DFT results

LDA predicts that LaBiAl2O6 (P4/nbm) (remark: doubtful: it includes the strain energy of another functional's geometry) has an energy relative to the I-42m ordering of 3.862 meV/atom.